DFT results

## Cl replacing Al at the Σ5 (310) symmetric tilt boundary about [001] in the θ phase CuAl2, 0.91 nm² per solute atom
RPBE results
remark: not checked against measurements
Rice-Wang change in work of separation per solute atom, solute left in its as-cleaved position (negative if embrittling): -1.79 eV

## C in an interstitial site at the commensurate MoSi2(110)/TiN(111) interface, MoSi2 in its tetragonal form and TiN with N termination, one impurity atom per 0.71 nm², near-coincidence match of 4:9 surface cells, in-plane rotation 0.1°, misfit accommodated by straining TiN 0.9% and 0.6%
DFT (r2SCAN) results
remark: this method missed its lab check; an idealized interface, with no sites tried inside the TiN; the fracture surfaces are metastable
ΔW_sep per solute atom (Rice-Wang), solute on the TiN fracture surface, negative for embrittlement: 0.21 eV
ΔW_sep (solute on the TiN fracture surface): 0.05 J/m²

## Mn at the Σ7 (321)[-111] symmetric tilt grain boundary in fcc Rh, one solute atom per 0.81 nm²
DFT-PBEsol results
remark: only its sign in r2SCAN was checked against measurements
Rice-Wang change in cleavage work per impurity atom (negative when embrittling), impurity at its minimum-energy site on either cleaved surface: -0.32 eV

## Cu substituting for Ni at the Σ9 (221)[1-10] symmetric tilt grain boundary in CsCl-type NiAl, one solute atom per 0.74 nm²
DFT-PBEsol results
remark: not checked against measurements; the cut leaves faces that lie above the crystal's plain ones
Rice-Wang change in cleavage work per impurity atom (negative when embrittling), impurity at its minimum-energy site on either cleaved surface: -0.38 eV

## Al at the Cu(111)/B1-TaN(111) CSL interface (Ta termination), one impurity atom per 0.72 nm², near-coincidence match of 13:9 surface cells, in-plane rotation 13.9°, misfit accommodated by straining TaN -2.3% and -2.3%
DFT-PBEsol results
remark: the same calculation in r2SCAN missed its lab check; an idealized interface, with no sites tried inside the TaN; the partner has distorted; the conductor would break within itself first
Δ(2γ_int) per solute atom in the Rice-Wang model, solute on the Cu fracture surface (negative = embrittling): -0.06 eV

## C at the Rh(111)/TiN(111) coincidence interface with Ti-terminated TiN, one impurity atom per 1.00 nm², near-coincidence match of 16:13 surface cells, in-plane rotation 13.9°, misfit accommodated by straining TiN -0.4% and -0.4%
DFT-PBEsol results
remark: the same calculation in r2SCAN missed its lab check; an idealized interface, with no sites tried inside the TiN; the conductor would break within itself first
ΔW_sep per solute atom (Rice-Wang), solute on the TiN fracture surface, negative for embrittlement: -0.02 eV

## Ta at the Σ13 (510)[001] symmetric tilt grain boundary in bcc Mo, one solute atom per 0.76 nm²
DFT-PBEsol results
remark: only its sign in r2SCAN was checked against measurements
Rice-Wang change in cleavage work per impurity atom (negative when embrittling), impurity at its minimum-energy site on either cleaved surface: 0.45 eV

## N at the coincidence interface of Mo(110) with N-terminated WC-type TaN(0001), one solute atom per 1.05 nm², matched at 15:14 surface cells, rotated by 0.4°, TaN strained by 1.4% and -0.7%
DFT (r2SCAN) results
remark: this method missed its lab check; an idealized interface, with no sites tried inside the TaN; the fracture surfaces are metastable
ΔW_sep per solute atom (Rice-Wang), solute on the TaN fracture surface, negative for embrittlement: 2.52 eV
ΔW_sep (solute on the TaN fracture surface): 0.38 J/m²

## interstitial B at the coincidence interface of NiAl(110) with Ru(0001), one solute atom per 0.93 nm², matched at 8:15 surface cells, rotated by 30°, Ru strained by -0.2% and -2.2%
DFT-PBEsol results
remark: the same calculation in r2SCAN missed its lab check; an idealized interface, with no sites tried inside the Ru; the conductor would break within itself first
Δ(2γ_int) per solute atom in the Rice-Wang model, solute on the Ru fracture surface (negative = embrittling): 0.33 eV

## S at the coherent Ir(111)/Ru(0001) interface, areal solute density 1/0.77 nm⁻², commensurate 1:1 surface cells, θ = 0°, ε(Ru) = 0.5%, 0.5%
RPBE results
remark: the same calculation in r2SCAN missed its lab check; an idealized interface, with no sites tried inside the Ru; the conductor would break within itself first
Δ(2γ_int) per solute atom in the Rice-Wang model, solute on the Ru fracture surface (negative = embrittling): -4.77 eV

## interstitial O at the coincidence interface of RuAl(110) with N-terminated TiN(111), one impurity atom per 1.64 nm², near-coincidence match of 13:21 surface cells, in-plane rotation 11.3°, misfit accommodated by straining TiN 1.7% and -1.2%
RPBE results
remark: the same calculation in r2SCAN missed its lab check; an idealized interface, with no sites tried inside the TiN
ΔW_sep per solute atom (Rice-Wang), solute on the RuAl fracture surface, negative for embrittlement: -1.81 eV

## Ru at a Σ = 5 (001) twist boundary in fcc Cu, 0.64 nm² per solute atom
RPBE results
remark: only its sign in r2SCAN was checked against measurements
Rice-Wang change in cleavage work per impurity atom (negative when embrittling), impurity at its minimum-energy site on either cleaved surface: -0.08 eV

## Cu substituting for Ru at the Σ3 (112)[1-10] symmetric tilt grain boundary in CsCl-type RuAl, one solute atom per 0.87 nm²
DFT-PBEsol results
remark: not checked against measurements
Rice-Wang change in cleavage work per impurity atom (negative when embrittling), impurity at its minimum-energy site on either cleaved surface: -0.98 eV

## sulfur on Sc sites in the Al3Sc(111) / N-terminated TiN(111) coincidence interface, one impurity atom per 0.87 nm², near-coincidence match of 1:4 surface cells, in-plane rotation 0°, misfit accommodated by straining TiN -3.4% and -3.4%
RPBE results
remark: the same calculation in r2SCAN missed its lab check; an idealized interface, with no sites tried inside the TiN; the conductor would break within itself first
ΔW_sep per solute atom (Rice-Wang), solute on the Al3Sc fracture surface, negative for embrittlement: -0.98 eV

## Ti-site Ni at the (011) twin boundary in the C54 phase of TiSi2, solute coverage of one atom per 1.13 nm², a < b < c setting
RPBE results
remark: not checked against measurements
Rice-Wang change in cleavage work per impurity atom (negative when embrittling), impurity at its minimum-energy site on either cleaved surface: -1.48 eV

## Zn at the coincidence-lattice interface between Cu(111) and Si-terminated 3C-SiC(111), one impurity atom per 0.72 nm², near-coincidence match of 13:9 surface cells, in-plane rotation 13.9°, misfit accommodated by straining SiC -1.4% and -1.4%
DFT-PBEsol results
remark: the same calculation in r2SCAN missed its lab check; an idealized interface, with no sites tried inside the SiC; the conductor would break within itself first
Δ(2γ_int) per solute atom in the Rice-Wang model, solute on the Cu fracture surface (negative = embrittling): -0.25 eV

## O at the (10-11)[1-210] symmetric tilt grain boundary in hcp Ti, one solute atom per 0.78 nm²
DFT (r2SCAN) results
remark: only its sign was checked against measurements; the host has moments that may be an artifact
Rice-Wang change in cleavage work per impurity atom (negative when embrittling), impurity at its minimum-energy site on either cleaved surface: -0.11 eV
ΔW_sep (solute at its lowest-energy fracture-surface site): -0.02 J/m²

## interfacial Al in the Ru(0001)/β-Si3N4(0001) coincidence-lattice supercell, one impurity atom per 1.58 nm², near-coincidence match of 25:3 surface cells, in-plane rotation 30°, misfit accommodated by straining Si3N4 2.6% and 2.6%
RPBE results
remark: the same calculation in r2SCAN missed its lab check; an idealized interface, with no sites tried inside the Si3N4; includes a transfer of charge that parted faces wouldn't have
ΔW_sep per solute atom (Rice-Wang), solute on the Si3N4 fracture surface, negative for embrittlement: 1.73 eV

## interstitial N at the coincidence interface of C54 TiSi2(001) with Ta-terminated WC-type TaN(0001), one solute atom per 1.38 nm², matched at 7:19 surface cells, rotated by 4.2°, TaN strained by -1.2% and -1.8%, with a the shortest axis and c the longest
DFT (r2SCAN) results
remark: this method missed its lab check; an idealized interface, with no sites tried inside the TaN; the host has moments that may be an artifact; the conductor would break within itself first
ΔW_sep per solute atom (Rice-Wang), solute on the TiSi2 fracture surface, negative for embrittlement: -0.17 eV
ΔW_sep (solute on the TiSi2 fracture surface): -0.02 J/m²

## Pd at the coincidence interface of Cu(111) with Ti-terminated TiN(111), one solute atom per 0.66 nm², matched at 4:3 surface cells, rotated by 30°, TiN strained by -2.4% and -2.4%
DFT-PBEsol results
remark: the same calculation in r2SCAN missed its lab check; an idealized interface, with no sites tried inside the TiN; the conductor would break within itself first
Δ(2γ_int) per solute atom in the Rice-Wang model, solute on the Cu fracture surface (negative = embrittling): 0.13 eV

## Nb at the (10-11)[1-210] symmetric tilt grain boundary in hcp Ru, one solute atom per 0.66 nm²
DFT (r2SCAN) results
remark: only its sign was checked against measurements
Rice-Wang change in work of separation per solute atom, solute left in its as-cleaved position (negative if embrittling): 0.20 eV
work of separation with solute minus that without, per area (solute not moved to another surface site after cleavage): 0.05 J/m²

## interstitial O at the coincidence interface of tetragonal MoSi2(110) with β-Si3N4(0001), one impurity atom per 0.53 nm², near-coincidence match of 3:1 surface cells, in-plane rotation 29.9°, misfit accommodated by straining Si3N4 3.1% and 2.8%
DFT (r2SCAN) results
remark: this method missed its lab check; an idealized interface, with no sites tried inside the Si3N4; the fracture surfaces are metastable; includes a transfer of charge that parted faces wouldn't have
ΔW_sep per solute atom (Rice-Wang), solute on the Si3N4 fracture surface, negative for embrittlement: 2.40 eV
ΔW_sep (solute on the Si3N4 fracture surface): 0.72 J/m²

## palladium at the coincidence-lattice interface between the (111) face of Cu and the (0001) face of Ru, areal solute density 1/0.72 nm⁻², commensurate 13:12 surface cells, θ = 16.1°, ε(Ru) = -2.7%, -2.7%
DFT-PBEsol results
remark: the same calculation in r2SCAN missed its lab check; an idealized interface, with no sites tried inside the Ru; the conductor would break within itself first
Δ(2γ_int) per solute atom in the Rice-Wang model, solute on the Ru fracture surface (negative = embrittling): 0.72 eV

## Ti segregant at the Σ11 (113)[1-10] STGB in fcc Ir, 0.86 nm² per solute atom
DFT-PBEsol results
remark: only its sign in r2SCAN was checked against measurements
Rice-Wang change in cleavage work per impurity atom (negative when embrittling), impurity at its minimum-energy site on either cleaved surface: -0.12 eV

## hydrogen segregated at the Cu(111)∥Al-terminated wz-AlN(0001) coincidence interface, one impurity atom per 0.72 nm², near-coincidence match of 13:9 surface cells, in-plane rotation 13.9°, misfit accommodated by straining AlN -2.2% and -2.2%
RPBE results
remark: the same calculation in r2SCAN missed its lab check; an idealized interface, with no sites tried inside the AlN; the conductor would break within itself first
Δ(2γ_int) per solute atom in the Rice-Wang model, solute on the Cu fracture surface (negative = embrittling): -0.35 eV

## Zn at the CSL interface of Cu(111) with two graphene layers, area per solute 0.66 nm², commensurate at 12:13 surface cells, twist angle of 16.1°, in-plane strains of -1.5% and -1.5% in the graphene
RPBE+D4 results
remark: the same calculation in r2SCAN missed its lab check; an idealized interface, with no sites tried inside the graphene
change in ideal cleavage energy per impurity atom with the impurity staying on graphene (Rice–Wang, negative if weakening): 1.47 eV

## substitutional Cu on Al sites at the NiAl(110)/O-terminated α-quartz SiO2(0001) coincidence interface, one impurity atom per 1.74 nm², near-coincidence match of 15:8 surface cells, in-plane rotation 30°, misfit accommodated by straining SiO2 2.9% and 0.8%
DFT-PBEsol results
remark: the same calculation in r2SCAN missed its lab check; an idealized interface, with no sites tried inside the SiO2; the partner has distorted; the conductor would break within itself first; the fracture surfaces are metastable; the bare oxygen-rich face may have a lower form
ΔW_sep per solute atom (Rice-Wang), solute on the NiAl fracture surface, negative for embrittlement: -0.65 eV

## N at the Cu(111)/α-quartz SiO2(0001) coincidence interface with O-terminated SiO2, one impurity atom per 0.66 nm², near-coincidence match of 4:1 surface cells, in-plane rotation 0°, misfit accommodated by straining SiO2 2.8% and 2.8%
DFT-PBEsol results
remark: the same calculation in r2SCAN missed its lab check; an idealized interface, with no sites tried inside the SiO2; the conductor would break within itself first; the bare oxygen-rich face may have a lower form
Δ(2γ_int) per solute atom in the Rice-Wang model, solute on the Cu fracture surface (negative = embrittling): -1.06 eV

## interfacial Cu at coincident Ru(0001)/3C-SiC(111) (Si-terminated), one impurity atom per 0.76 nm², near-coincidence match of 4:3 surface cells, in-plane rotation 30°, misfit accommodated by straining SiC 1.4% and 1.4%
DFT (r2SCAN) results
remark: this method missed its lab check; an idealized interface, with no sites tried inside the SiC; includes a transfer of charge that parted faces wouldn't have
ΔW_sep per solute atom (Rice-Wang), solute on the SiC fracture surface, negative for embrittlement: 0.18 eV
ΔW_sep (solute on the SiC fracture surface): 0.04 J/m²

## Cl substituting for Al at the metastable form of the coincidence interface of Al-terminated θ-CuAl2(001) with Ta-terminated WC-type TaN(0001), one impurity atom per 1.08 nm², near-coincidence match of 3:15 surface cells, in-plane rotation 15°, misfit accommodated by straining TaN 0.1% and -3.7%
DFT (r2SCAN) results
remark: this method missed its lab check; an idealized interface, with no sites tried inside the TaN; the clean interface may be only metastable; the fracture surfaces are metastable; the host has moments that may be an artifact; the conductor would break within itself first
ΔW_sep per solute atom (Rice-Wang), solute on the CuAl2 fracture surface, negative for embrittlement: -3.22 eV
ΔW_sep (solute on the CuAl2 fracture surface): -0.48 J/m²

## As substituting for Si at the coincidence interface of tetragonal MoSi2(110) with Si-terminated 3C-SiC(111), one solute atom per 0.71 nm², matched at 4:9 surface cells, rotated by 0.1°, SiC strained by -2% and -2.3%
DFT-PBEsol results
remark: the same calculation in r2SCAN missed its lab check; an idealized interface, with no sites tried inside the SiC
ΔW_sep per solute atom (Rice-Wang), solute on the MoSi2 fracture surface, negative for embrittlement: -0.09 eV

## O at the Ir(111)/TiN(111) coincidence interface with Ti-terminated TiN, one impurity atom per 1.02 nm², near-coincidence match of 16:13 surface cells, in-plane rotation 13.9°, misfit accommodated by straining TiN 0.8% and 0.8%
RPBE results
remark: the same calculation in r2SCAN missed its lab check; an idealized interface, with no sites tried inside the TiN; the conductor would break within itself first
Δ(2γ_int) per solute atom in the Rice-Wang model, solute on the Ir fracture surface (negative = embrittling): -0.80 eV